{"compound": "amorphous InGaZnO4", "system": "In atom (bonded to 5 O; 2.20 Å from the defect) at an O vacancy (charge +2; the missing O was bonded to 2 In and 2 Zn; nearest metals Zn at 2.0 Å, In at 2.2 Å, In at 2.5 Å, Zn at 2.6 Å and Ga at 3.1 Å)", "method": "LAK on r²SCAN geometries", "remark": "such values missed their lab check, which had only other elements; a learned potential made the glass; includes a lasting rearrangement of the glass", "quadrupole coupling C_Q of ¹¹⁵In [MHz]": 267}